{"compound": "low-density a-InGaZnO4 (ρ = 5.53 g/cm³)", "system": "O atom (neighbours Ga at 1.90 Å (which has 4 O), Ga at 1.95 Å (4 O), Ga at 1.98 Å (4 O); 2.73 Å from the defect) at an O vacancy holding one H (charge -1; as H on metal; the missing O was bonded to 1 Ga and 3 Zn; nearest metals Zn at 2.0 Å, Ga at 2.2 Å, Zn at 2.5 Å, Zn at 2.5 Å and Zn at 2.7 Å)", "method": "LAK on r2SCAN geometries", "remark": "such values missed their lab check; a learned potential made the glass; it may ionize in a larger cell; metals trap two of the electrons, and in HSE06 such forms are almost never as stable as charge +1", "oxygen-17 quadrupolar coupling C_Q [MHz]": 5.40, "quadrupolar asymmetry": 0.69}